DFT results

formula; space group; functional; calculated band gap E_g [eV]
PbGe10C3; Imm2, #44; r2SCAN; 0.00